{"compound": "FrLi3S2", "space_group": "C2/m", "method": "r²SCAN", "r2SCAN Eg w/o SOC [eV]": 3.39}
{"compound": "C2H5CuINS", "space_group": "P31c", "method": "r²SCAN", "r2SCAN Eg w/o SOC [eV]": 1.69}
{"compound": "Na3BS3", "space_group": "C2/c", "method": "r²SCAN", "r2SCAN Eg w/o SOC [eV]": 2.96}
{"compound": "C40H34N4", "space_group": "P-1", "method": "r²SCAN", "r2SCAN Eg w/o SOC [eV]": 1.48}